Simulation summary

Crystal; Symmetry; Method; Density [g/cm³]; Mean distance to the nearest neighbour [Å]; Lattice constant a [Å]; Lattice constant b [Å]; Lattice constant c [Å]; Mean distance from the Ta site to its 8 nearest neighbours [Å]
TaMo6Cr; Cmmm, no. 65; r2SCAN; 10.88; 2.699; 6.280; 8.871; 4.432; 2.729